DFT results

compound, space group, case, functional, remark, result
HfW₂TiO₈, Imm2, "neutral Hf-on-W antisite (site 1 of 2), 36-atom cell, from the pure elements", TM, doubtful: it includes the strain energy of another functional's geometry, ΔEf -5.4 eV
cubic Laves phase TiCo₂, -, "Ge at the Co position, 1 in 16", r²SCAN, -, electronic DOS in a window of about ±0.4 eV centered on the Fermi energy 1.290 states/eV per atom
V₂MoAl, P4₂/mmc, -, GGA-PBEsol, -, elastic stiffness coefficient c33 289.4 GPa; elastic stiffness coefficient c44 46.20 GPa; polycrystalline Poisson's ratio ν (Hill average) 0.360
Ti₄NiAl₇, Immm, -, MACE-MPA-0 (machine-learned potential), -, lowest ω_opt(Γ) (< 0 if imaginary) 102.4 1/cm